antiperovskite Ca₃AuN | r2SCAN | 5d-projected electron count per Au site in the occupied bands 9.9 | Au 5d-band center vs. E_F (occupied states) -4.47 eV | 2p-projected electron count per N site in the occupied bands 4.9 | N 2p-band center vs. E_F (occupied states) -2.09 eV
LaAu4Si2 [Cmmm] | r2SCAN | 3p-projected electron count per Si site in the occupied bands 3.0 | Si 3p-band center vs. E_F (occupied states) -4.17 eV
Sr₂ScRhO₆ [Fm3̄m] | r2SCAN | 3d-projected electron count per Sc site in the occupied bands 1.3 | Sc 3d-band center vs. E_F (occupied states) -3.49 eV | 4d-projected electron count per Rh site in the occupied bands 6.6 | Rh 4d-band center vs. E_F (occupied states) -4.56 eV | 2p-projected electron count per O site in the occupied bands 5.0 | O 2p-band center vs. E_F (occupied states) -2.94 eV
PbYbCuSe3 [Pnma] | r2SCAN | 6s-projected electron count per Pb site in the occupied bands 1.9 | Pb 6s-band center vs. E_F (occupied states) -7.52 eV | 6p-projected electron count per Pb site in the occupied bands 1.4 | 5d-projected electron count per Yb site in the occupied bands 2.0 | 4f-projected electron count per Yb site in the occupied bands 13.4 | Yb 4f-band center vs. E_F (occupied states) -1.20 eV